Calculated properties

Crystal & Space group & System & Method & Lowest optical phonon at the zone centre (negative if imaginary) [cm⁻¹] \\
\hline
Al3B2As5 & R3m & - & GGA-PBEsol & 49.21 \\
trigonal ClIPb & No. 156 & - & r²SCAN+rVV10 & 60.84 \\
orthorhombic Ta$_{3}$Ti & No. 71 & pressurized to 8 GPa & PET-OMAD-S (machine-learned potential) & 74.42 \\
LiFeO3 & R-3 & - & r²SCAN & 203.4 \\